First-principles data

r2SCAN gives rhombohedral BaLa2TiO6 [R32, #155] (under 8 GPa pressure) a calculated bandgap energy of 2.5 eV.
PBEsol+SOC gives monoclinic TaWMo2 [P2/m, #10] a near-Fermi-level density of states (DOS, window half-width ≈ 0.2 eV) of 0.410 states/eV per atom and an average Fermi velocity of 7.173 10⁵ m/s.
PET-OMat-S (machine-learned potential) predicts that filled skutterudite NaCo4Sb12 has a Voigt–Reuss–Hill shear modulus of 48.97 GPa, a polycrystalline Young's modulus (Hill) of 122.0 GPa, an elastic modulus C11 of 171.4 GPa, an elastic modulus C12 of 34.23 GPa, an elastic modulus C44 of 38.98 GPa and a ν (Hill average) of 0.246.
PBE+U predicts that Eu2Pd3P5 [Ibam] has a lattice parameter a of 9.858 angstrom, a b-axis length of 11.66 angstrom and a c of 6.317 angstrom.